With rev-vdW-DF2, we obtain for SiHCl₃* → SiCl₃* + H* on Si-terminated C54-TiSi₂(111) with 8.8 Br/nm² preadsorbed (lateral cell area: 1.36 nm²) (remark: this method missed its lab check on clean surfaces' barriers; the layer has a lower arrangement that the search missed; the surface itself rearranges; the search may have missed a lower arrangement of the layer; may include a further rebuilding of the surface; the layer is metastable) a transition-state energy relative to the gas-phase reactant of 1.23 eV. With GGA-PBEsol, we obtain for the band of the Al-N stretch of NH2 bonded to Al (the higher in wavenumber of 2 such; one mode per cell) at the reacting site before the step N-H* + HfCl4 → N-HfCl3* + HCl on NH₂/H-terminated AlN(101̄0) (one NH₂ on each surface Al, one H on each surface N) (A_cell = 0.9 nm²) a mean internuclear distance r of the bonds taking part in the stretch of 1.843 Å. Calculations on the sublimation Li2(C11H25N2Si)2(s) → Li2(C11H25N2Si)2(g) (C11H25N2Si has SMILES CC(C)[N-][Si](C)(C)CN1CCCCC1) (molecular solid crystallizing in C2/c, primitive cell containing 2 formula units) with r2SCAN+rVV10//rev-vdW-DF2 (remark: the same calculation in rev-vdW-DF2 missed its lab check on differences between like compounds) yield an electronic energy change on sublimation (no vibrational terms) of 162.2 kJ mol⁻¹ and a sublimation enthalpy at 298 K from the static energy with a −2RT correction of 157.3 kJ mol⁻¹. Calculations on Mo on Ga's site in beta-Ga2O3 (space group C2/m) (on the Ga site with 6 O neighbours at a mean 2.00 Å, net spin 1 μB at charge +2 and 2 μB at charge +1) with HISS (remark: the host also self-traps holes; such values missed their lab check) yield an emission bandwidth at 0 K for hole capture by a center of charge +1 of 0.55 eV. With HSE06-D3(BJ)//r2SCAN+rVV10, we obtain for the reaction O-Ta(NMe2)4* + NH3 → O-Ta(NH2)(NMe2)3* + HNMe2 (co-reactant's ligand exchange; following O-H* + Ta(NMe2)5 → O-Ta(NMe2)4* + HNMe2; the grafted Ta is bonded to one O of the surface) on hydroxylated (101) surface of α-cristobalite SiO₂, 4.9 OH nm⁻², all single silanols (lateral cell area of 1.63 nm²) (remark: r2SCAN+rVV10 missed its lab check on barriers; a barrierless path may exist; a lower path may exist; the saddle may be that of another motion) an E_a (relative to the adsorbed state) of 0.53 eV, a TS energy vs. separated reactants of 0.02 eV, a reverse activation energy from an intermediate of 0.78 eV and an overall energy barrier including desorption (largest rise from any state to a later one) of 0.94 eV. With r2SCAN+rVV10, we obtain for a shorted capacitor of polar (Pca21) Hf0.5Zr0.5O2 (001) between W(110) electrodes (8 cation planes thick, ordered alloy, bcc W strained to fit the film, abrupt single-domain model, polarization counted from cubic fluorite, with Sc in place of all the outermost cations and 1/2 O removed for each outermost cation at its top interface, polarized toward the top interface, planes counted from the interface that the polarization points away from) (remark: not checked against measurements; the film became distorted at an interface) a local density of states at the Fermi energy in cation plane 1 of 0.14 per eV per cation, a local density of states at the Fermi energy in cation plane 2 of 0.0090 per eV per cation, a local density of states at the Fermi energy in cation plane 3 of 0.00054 per eV per cation, a local density of states at the Fermi energy in cation plane 4 of 5.9e-05 per eV per cation, a local density of states at the Fermi energy in cation plane 5 of 0.00010 per eV per cation and a local density of states at the Fermi energy in cation plane 6 of 0.0017 per eV per cation. Calculations on a Ga atom (bonded to 5 O; 2.99 Å from the defect) at an O vacancy (charge +2; the missing O was bonded to 1 In and 2 Ga; nearest metals Ga at 1.7 Å, Ga at 2.0 Å, In at 2.5 Å, Ga at 3.0 Å and Ga at 3.0 Å) in amorphous In-Ga oxide (In:Ga = 1:2) with r²SCAN (remark: not checked against measurements; a learned potential made the glass; without the cell's charged background, about 0.2 eV higher per unit of positive charge; with the core hole its sign may differ) yield an initial-state gallium 1s core-electron binding energy minus its mean value in the film without defects of 0.02 eV and a Ga 1s binding energy shift in the initial-state approximation, relative to the same atom without the defect of 0.18 eV. With BEEF-vdW on rev-vdW-DF2 geometries, we obtain for an ordered monolayer of the phosphonic acid C18H39O3P (R-PO(OH)2 → RPO3H* + ½ H2, R = octadecyl) on clean Cu(110) single-crystal surface (remark: this kind of calculation missed its lab check) an optimal packing density among 3.19, 3.72 and 4.46 (lowest energy per molecule) of 3.19 molecules/nm². Calculations on a Zn atom (neighbours O at 1.94, 1.96 and 2.02 Å; H at 1.69 Å; nearest metal Ga at 3.08 Å; 1.69 Å from the defect) at an O vacancy holding one H (charge 0; as H on metal; the missing O was bonded to 1 In, 1 Ga and 1 Zn; nearest metals Ga at 1.9 Å, Zn at 2.0 Å, In at 2.1 Å, In at 3.2 Å and In at 3.2 Å) in amorphous In-Ga-Zn oxide (In:Ga:Zn = 2:3:1) with r²SCAN (remark: a learned potential made the glass; it may ionize in a larger cell; this form is never the stable one in HSE06) yield a s-projected atomic spin population (PAW sphere) of 0.011 electrons, a p contribution to the atom's net spin in its projector augmented-wave (PAW) sphere of 0.009 electrons and an on-site d spin population (PAW sphere) of 0.003 electrons. Calculations on Cu on Ge's site in rutile GeO2 (space group P42/mnm) (charge +1, spin 2, about C2v symmetry, nucleus: O with 3 Ge at 1.86 to 1.93 Å, 4.45 Å from the atom with the most spin, mean of 4 alike) with PBEsol on HSE06 geometries (remark: not a gapped ground state in this method) yield an isotropic ¹⁷O HFCC of -0.92 MHz, a ¹⁷O anisotropic HFCC A_aniso (A∥ = A_iso + 2A_aniso) of -1.79 MHz, a ¹⁷O quadrupolar coupling constant C_Q of 7.15 MHz and a local spin population from Voronoi analysis of 0.043 electrons. Calculations on the dissociation step *Pt(CH₃)₂(CO) → *Pt(CH₃)(CO) + *CH₃ on the (111) facet of Pt with rev-vdW-DF2 yield a d_TS(Pt-C), breaking bond of 2.23 Å, an absolute value of the transition-state imaginary frequency, frozen slab of 232 cm^-1, a transition-state net Bader charge of the adsorbate of 0.04 e and a ΔE_ZPE‡ for the forward reaction of -0.06 eV. With r2SCAN+rVV10//rev-vdW-DF2, we obtain for the CH₂CNCH* fragmentation step giving CH₂CN* + CH* on a CoSi₂(110) slab with an Co/Si mixed termination (remark: not checked against measurements) a reaction energy with each species adsorbed separately of -0.05 eV. With r2SCAN+rVV10//rev-vdW-DF2, we obtain for O₂ adsorbed on Rh(111) with a precoverage of 3.0 PF₃ nm⁻² (lateral cell area: 1.01 nm²) (remark: the same calculation in rev-vdW-DF2 missed its lab check on clean surfaces; the slab's lower magnetic state isn't used) an adsorption energy E_ads (negative = bound) of -1.72 eV. With PBEsol ΔSCF on r2SCAN+rVV10 geometries, we obtain for a C atom (in C3H9Si; bonded to 3 H and Si; C-Si 1.86 Å; one of 2 alike) of reacted SiMe3Cl (split into C3H9Si (on O) and Cl (on Zn)) on clean (101̄0) surface of wurtzite ZnO (surface coverage 0.75 nm⁻²) (remark: not checked against measurements; other products may be lower) a C 1s core-level shift with respect to C bound to 3 H and Si in gaseous trimethylchlorosilane of -1.09 eV. With B2GP-PLYP-D3(BJ)//ωB97X-D3(BJ), we obtain for the gas-phase dissociation Cu(acac)(PMe3) → Cu(PMe3) + acac (acac: acetylacetonato) (remark: not checked against measurements) a BDE at 0 K of 4.58 eV. With PBEsol ΔSCF on r2SCAN+rVV10 geometries, we obtain for a W atom (in F5W; bonded to 5 F, and to O of the surface) of the adsorbed product of the step WF6 → WF5* + F* on Ru(0001), with a quarter layer of O in hcp hollows (2×2) (coverage 0.99 per nm²) (remark: not checked against measurements; the product may have lower forms; less sure for a transition metal in a compound) a XPS chemical shift of W 4f7/2 vs. W bonded to 6 F in WF₆(g) (adsorbate-free surface work function added) of -5.63 eV. Calculations on a Cl atom (bonded to Hf, and to 2 Hf of the surface) of intact adsorbed HfCl4 on pristine (001) facet of m-HfO₂ (surface coverage 0.95 nm⁻²) with r2SCAN+rVV10 (remark: the surface is metastable, as it has a lower form; partly dissociated, with a bond stretched by over 18%; a bond of the surface opens) yield a bonded Cl–Hf distance of 2.74 Å, a distance from Cl to the nearest surface Hf atom of 2.62 Å, a max. Cl-Hf bond length (adsorbate-substrate) of 2.98 Å and a height above the topmost non-hydrogen atom of the adsorbate-free surface of 0.6 Å. Calculations on the reaction SiH3CH3* → CH3* + SiH3* on Si-terminated PtSi(011) (axes b < a < c) precovered with 5.1 F per nm² (lateral cell area: 1.58 nm²) with harmonic transition-state theory on r2SCAN+rVV10//rev-vdW-DF2 (remark: the same calculation in rev-vdW-DF2 missed its lab check on clean surfaces' barriers) yield a log10 γ (reaction probability per gas-phase collision with the surface, no blocking by the layer, 300 °C) of -19.7. Calculations on a Ga atom (bonded to 4 O; 3.36 Å from the defect) at an O vacancy with one H 2.8 Å away (charge -1; as H on metal; the missing O was bonded to 4 In; the metals nearest to the vacant site are In at 1.7 Å, In at 2.0 Å, In at 2.2 Å, In at 2.4 Å and Ga at 3.4 Å) in amorphous 3:2:1 indium-gallium-zinc oxide with r²SCAN (remark: such values missed their lab check; a learned potential made the glass; it may ionize in a larger cell; metals trap two of the electrons, and in HSE06 such forms are almost never as stable as charge +1) yield a ⁷¹Ga quadrupole coupling constant (C_Q) of 14.9 MHz and an electric field gradient asymmetry parameter of 0.65. With r²SCAN, we obtain for an O atom (bonded to 1 In and 3 Zn; 2.54 Å from the defect) at interstitial H (charge -1; as H on metal; nearest metals In at 1.9 Å, Zn at 2.0 Å, In at 2.2 Å, In at 3.2 Å and In at 3.2 Å) in amorphous indium zinc oxide with an atomic In:Zn ratio of 1:2 (remark: not checked against measurements; a learned potential made the glass; usually not the lowest form at this charge; without the cell's charged background, about 0.2 eV higher per unit of positive charge; with the core hole its sign may differ) an initial-state oxygen 1s core-electron binding energy minus its mean value in the film without defects of -0.17 eV and an O 1s binding energy shift in the initial-state approximation, relative to the same atom without the defect of -0.19 eV. With HSE06 on r2SCAN geometries, we obtain for an In atom (bonded to 6 O; to 5 O without the defect; 2.98 Å from the defect) at interstitial H (charge -1; as a hydroxyl; nearest metals In at 2.3 Å, In at 2.6 Å, In at 2.7 Å, In at 2.9 Å and In at 3.0 Å) in amorphous In₂O₃ (a-In₂O₃) (remark: such values missed their lab check, which had only other elements; a learned potential made the glass; metals trap two of the electrons, and in HSE06 such forms are almost never as stable as charge +1; includes a lasting rearrangement of the glass; the sign means little, as η is near 1) a ¹¹⁵In NMR quadrupolar coupling parameter C_Q of -148 MHz. With r2SCAN ΔSCF on HSE06 geometries, we obtain for a C atom (bonded to 1 C at 1.57 Å and 3 Si at 1.91 to 1.96 Å; 1.7 Å from the defect's centre; 5.2 Å into the 4H-SiC from the interface) at a Si vacancy (charge +1; spin moment 1 μB; 5.3 Å into the 4H-SiC from the interface) in a stack of SiO2 on 4H-SiC(11-20) (remark: atoms' shifts narrowly missed their lab check; one small model of the interface; the mean of any spin-split line; atoms move off their sites) an E_B(C 1s, with defect) − E_B(C 1s, same atom without defect) of 1.10 eV. With DD-PBE0 on HSE06 geometries, we obtain for a sulfur atom occupying a phosphorus lattice site complexed with a vacant indium site in zinc-blende indium monophosphide (space group No. 216) (charge 0, spin 1, about Cs symmetry, nucleus: In with 4 P at 2.54 to 2.57 Å, 2.56 Å from the atom with the most spin, mean of 2 alike) (remark: the ground state is unsure) a local spin population from Voronoi analysis of 0.004 electrons. With binary-encounter-Bethe (BEB) theory on Hartree-Fock orbitals with an ωB97M-V threshold, we obtain for gaseous SnMe(NH2)3 (name: triamido(methyl)tin) (remark: this method missed its lab check) a maximum total electron-impact ionization cross section of 14.3 Å². Calculations on vacancy-mediated zinc diffusion in tetragonal TaTiN₂ (space group No. 141) (ordered-alloy cell, substitutional defect at N as a complex with a N monovacancy) with PBEsol on r2SCAN geometries (remark: not checked against measurements; activation energies built on it missed their lab check) yield a migration energy along [010] of 2.74 eV, an upper bound on the migration barrier for three-dimensional diffusion of 2.75 eV and a highest saddle-point energy for solute jumps, relative to the most stable solute–vacancy pair of 1.71 eV. With RPBE//r2SCAN+rVV10, we obtain for the reaction O-H* + SiH3(NiPr2) → O-SiH3* + HNiPr2 (first ligand exchange) on hydroxylated bixbyite Y2O3(111), with 3.1 bridging OH per nm² (1.94 nm² cell) (remark: r2SCAN+rVV10 missed its lab check on barriers; a higher saddle may lie on the way; the path ends above the lowest product, and the step's own rise may be far lower) an overall energy barrier including desorption (largest rise from any state to a later one) of 1.10 eV. Calculations on Si–H bond cleavage in the silicon cluster model Si(SiH₃)₃-H by OH⁻ in aqueous solution (associative attack at 1 molar etchant, with 6 more water molecules included explicitly) with ωB97M-V/SMD//B3LYP-D4 (remark: this method missed its lab check) yield a gas-phase electronic energy component of the Gibbs free energy of activation at 25 °C of 0.9 kJ mol⁻¹, a continuum solvation correction ΔΔG_solv to the free-energy barrier at 25 °C of 35.1 kJ mol⁻¹, a ΔZPE term of the free-energy barrier ΔG‡ at 25 °C of -8.6 kJ mol⁻¹, a thermal enthalpy term in the activation free energy at 25 °C of 2.2 kJ mol⁻¹ and an entropic barrier −TΔS‡ at 25 °C of 49.2 kJ mol⁻¹. Calculations on 2H-MoTe2 (P63/mmc) with Nb on 12.5% of the Mo sites (1.6×10²¹ cm⁻³) (bulk layered crystal, periodic array of neutral dopants, at the undoped r2SCAN+rVV10 lattice, no spin-orbit coupling) with LAK on r2SCAN+rVV10 geometries (remark: not checked against measurements) yield a conduction band edge spin splitting (minority minus majority) of 0.038 eV. With G0W0@ωB97X-D3(BJ)//ωB97X-D3(BJ), we obtain for gaseous CH2ClBr (name: bromochloromethane) (remark: not checked against measurements) an ionization energy of occupied level 6, counted from the highest, degenerate levels grouped of 21.7 eV, an ionization energy of occupied level 7, counted from the highest, degenerate levels grouped of 25.2 eV and an ionization energy of occupied level 8, counted from the highest, degenerate levels grouped of 27.5 eV. With rev-vdW-DF2, we obtain for the reaction Mo(CH3C(CH2)(CH3)N)((CH3)3CN)* → Mo((CH3)3CN)* + CH3C(CH2)(CH3)N* on Mo/Si-terminated tetragonal MoSi2(110) (remark: this method puts whole depositions too far uphill) a reaction energy with each species adsorbed separately of 0.66 eV. Calculations on a chlorine atom occupying an oxygen lattice site complexed with a vacant oxygen site in monoclinic zirconium(IV) oxide (charge +2, spin 1/2, on the O site with 3 Zr at a mean 2.09 Å and the O site with 3 Zr at a mean 2.09 Å, about C1 symmetry, nucleus: Zr with 6 O at 2.03 to 2.29 Å and 1 Cl at 2.55 Å, 6.07 Å from the atom with the most spin) with DD-PBE0 on HSE06 geometries (remark: hardly checked against measurements for such a metal; much of the isotropic part may be the PAW potential's error; the isotropic part is numerically unsure by about 3 MHz; the orbital term is left out, and may be large; the isotropic part lacks core polarization) yield a ⁹¹Zr isotropic hyperfine coupling constant of -11.7 MHz. With TASK on r2SCAN geometries, we obtain for AlN:C (P63mc, [C] = 1.3×10²¹ cm⁻³, 2.78% of Al sites) (neutral dopants repeated periodically, r2SCAN lattice constants of the undoped host, site symmetry m (C_s), SOC neglected) (remark: not checked against measurements) a calculated centroid of the lowest majority-spin in-gap impurity band above the VBM of 0.92 eV, a calculated low-energy edge of the first majority-channel impurity band in the forbidden gap, referenced to the valence band edge of 0.82 eV, a calculated top of the lowest majority-spin impurity band in the gap above the valence band edge of 0.99 eV, an electron filling of the lowest-lying majority-spin impurity band within the bandgap of 100 %, a fraction on C of the lowest majority-spin impurity band in the gap of 0.0 % and a percentage of the lowest majority-spin in-gap impurity band on the neighbors of C of 70 %.